Computed values

| Formula | Space group | Functional | Remark | Formation energy referenced to the I4/m phases of Rh4Cu and Rh4Au [meV per atom] |
|---|---|---|---|---|
| AuCuRh8 | P4/m | LDA | doubtful: it includes the strain energy of another functional's geometry | 1.738 |